Computed values

We ran r2SCAN meta-GGA on LaY2Ni4Zn2 (C2/m) and found that its density of electronic states g(E) within roughly 0.4 eV on either side of the Fermi level is 0.658 states/eV per atom.
When a neutral Nb vacancy in Nb4ZnSi (P4/mcc) (24-atom cell, from the pure elements) is calculated with SOGGA (remark: doubtful: it includes the strain energy of another functional's geometry), the energy of formation is 3.7 eV.
When W on the Mo site in MoInF6 (R-3) (1 in 4) is calculated with r2SCAN meta-GGA (remark: doubtful: it relaxed to a cell whose proportions differ from the given one's by over 8%), the substitutional energy is 1.6 eV.
When a neutral S vacancy in KVS2O8 (R-3) (36-atom cell) is calculated with SOGGA (remark: doubtful: the moment doesn't fit the electron count, so bands are partly filled on this k-mesh), the total spin magnetic moment of the cell is 2.793 μB and the largest on-site spin moment is 1.044 μB.
When the (010) facet of Ca2Mg3Au2Ga (Cm) (10.9 Å film) is calculated with WC (remark: doubtful), the density of electronic states g(E) within roughly 0.2 eV on either side of the Fermi level is 0.536 states/eV per atom.
We ran DFT (PBEsol) on Rb2KTa2NbO9 (P3m1) and found that its average high-frequency dielectric constant is 5.518, its directionally averaged long-wavelength refractive index is 2.349 and its birefringence (ne − no) is -0.050.
When a neutral S vacancy (site 1 of 3) in NbPtS3Se (Pm) (24-atom cell, from the pure elements) is calculated with r2SCAN+D3(BJ), the energy of formation is 1.3 eV.
We ran HISS on Ba4Sr2Ca3 (C2/m) and found that its theoretical band gap is 0.0 eV.
We ran r2SCAN+rVV10 on the (001) facet of orthorhombic perovskite CaZrO3 (11.1 Å film) and found that its ionization potential is 6.2 eV.
We ran MGGAC on InNiO3 (R3c) and found that its largest on-site spin moment is 1.080 μB.
We ran r2SCAN meta-GGA on the (010) surface of Mg2CdS3 (Fdd2) (12.1 Å film) and found that its surface energy is 0.6 J/m2.
We ran DFT (PBEsol) on the (110) surface of Fe4GaAl5 (P4/mmm) (8.2 Å film) and found that its theoretical band gap is 0.0 eV.
We ran WC on the (110) facet of PtAu (P4/nmm) (7.9 Å film) and found that its density of electronic states g(E) within roughly 0.2 eV on either side of the Fermi level is 0.862 states/eV per atom.
We ran mBEEF on Tl2CSe3 (C2/c) (remark: doubtful) and found that its mh* (harmonic average over directions) is 1.104 m₀.
When Na substituting for Zr (14-fold site) in Zr3Pt5 (P4/mmm) (1 in 12) is calculated with r2SCAN meta-GGA, the density of electronic states g(E) within roughly 0.4 eV on either side of the Fermi level is 0.477 states/eV per atom.
We ran HSE06 hybrid DFT on Ta on the Ti site in Ti3Rh2In3 (P-62m) (1 in 9) and found that its density of electronic states g(E) within roughly 0.4 eV on either side of the Fermi level is 0.376 states/eV per atom.